Q: What does SOGGA give for the (11-20) face of CaHgO2 (space group P63/mmc) (slab thickness = 5.3 Å) (remark: doubtful: it includes the strain energy of another functional's geometry)?
A: The surface energy per unit area is 0.6 J/m2.

Q: What does r²SCAN give for the (101) face of NaBeP (space group P4/nmm) (slab thickness = 13.0 Å)?
A: The surface energy per unit area is 0.8 J/m2.

Task: estimate the MACE-MPA-0 (machine-learned potential) result for the (001) face of RhNbO4 (space group P2/c) (slab thickness = 12.8 Å).
Answer: surface energy per unit area 1.0 J/m2

Q: What does MACE-MPA-0 (machine-learned potential) give for the (11-20) surface of LiRuO3 (space group R-3c) (10.1 Å film)?
A: The surface energy per unit area is 1.0 J/m2.

Q: What does WC give for the (10-10) face of discandium carbide (space group P-3m1) (slab thickness = 8.5 Å) (remark: doubtful: it includes the strain energy of another functional's geometry)?
A: The surface energy per unit area is 1.6 J/m2.

Q: What does HSE06 give for the (110) face of Zr4MnRh3 (space group P4/mmm) (slab thickness = 6.8 Å) (remark: doubtful: it includes the strain energy of another functional's geometry)?
A: The surface energy per unit area is 1.3 J/m2.

Task: estimate the GGA-PBEsol result for the (110) face of ordered LaSe0.8S0.2 (space group I4/mmm) (slab thickness = 9.0 Å).
Answer: surface energy per unit area 0.6 J/m2

Task: estimate the HISS result for the (010) face of Sc6Zn5Si (space group Cmmm) (slab thickness = 14.0 Å) (remark: doubtful: it includes the strain energy of another functional's geometry).
Answer: surface energy per unit area 1.6 J/m2

Q: What does PBEsol+D3(BJ) give for the (101) face of CaBi2F8 (space group I4/mmm) (slab thickness = 10.0 Å) (remark: doubtful: it includes the strain energy of another functional's geometry)?
A: The surface energy per unit area is 0.5 J/m2.

Task: estimate the TM result for the (100) surface of Sr2Pd2Ag (space group P4/mbm) (14.8 Å film) (remark: doubtful: it includes the strain energy of another functional's geometry).
Answer: surface energy per unit area 0.9 J/m2

Task: estimate the HSE06 result for the (100) face of YFeF6 (space group C2/m) (slab thickness = 13.1 Å) (remark: doubtful: it includes the strain energy of another functional's geometry).
Answer: surface energy per unit area 0.9 J/m2

Q: What does PET-OMat-S (machine-learned potential) give for the (110) face of Sc4PdGa3 (space group P4/mmm) (slab thickness = 7.0 Å)?
A: The surface energy per unit area is 1.1 J/m2.